Simulation summary

compound  space group  system  method  remark  mean electron effective mass [electron masses]  experimental value
InAl2GaP3Sb  P1  -  r2SCAN  -  0.17  -
β-Si3N4  P63/m  +1.5% biaxial strain in the (0001) plane  PBEsol  doubtful  0.83  Si3N4 (amorphous): electron mass 0.5 m_e (film, approximate value)
ScIn3O6  R3, #146  biaxially strained by +1.6% in the (0001) plane  LAK  -  0.29  -
Ba2ZrPbO6  P4/mmm, #123  -  PBE  doubtful: the gap is so narrow that the bands may be inverted  0.18  -
ZnSiO3  R32, #155  -  PBEsol  -  0.32  -
Li5PS4Cl2  Amm2, #38  -1.5% [010] uniaxial strain  r2SCAN  -  1.16  -
TaNbO5  Pm, #6  +2% strain along the [100] axis, no transverse cell relaxation  PBEsol  doubtful  0.69  -
InBN2  P3m1, #156  -  WC  -  0.18  -
Na7LiB4O10  P1, #1  biaxially strained by +1% in the (001) plane  PBE  -  0.54  -
InSi2VO8  I-4m2, #119  -  PBE  -  2.17  -
YPtSb  F-43m, #216  biaxially strained by -2% in the (001) plane  LDA  -  0.05  -
BiSb3S6  R3m  -  PBE+D3(BJ)  doubtful: the gap is so narrow that the bands may be inverted  0.19  -
Cd2ZnS3  P3m1, #156  -  vdW-DF-cx  -  0.13  -
HfZrSi2O8  Cmm2, #35  -  LDA  -  1.79  -
As2Te3  -  nanosheet  PBE  -  0.11  -
SrPbSn2O6  I-42m, #121  -  AM05  -  0.43  -
CdF2  -  sheet, +3% biaxial strain in its plane  PBE  -  0.55  -
Al2CH2  I-4m2, #119  -  PBEsol  -  0.46  -
Cs2Sn2Cl3Br3  Pmm2, #25  biaxially strained by -1.2% in the (001) plane  MS2  -  0.25  -
YGaAl2N4  C2/m  +1% uniaxial strain along [100]  PBEsol  -  0.44  -
BeZnSTe  Cm  +1.6% biaxial strain in the (001) plane  r2SCAN  -  0.45  -
TiGeO4  Pmmm, #47  -2% [100] uniaxial strain  GLLB-SC  -  0.57  -
Ca2MoWO8  I-4, #82  -  PBE  doubtful  3.94  -
MgCd2ZnS4  Pm  +2.4% biaxial strain in the (001) plane  r²SCAN+D4  -  0.20  -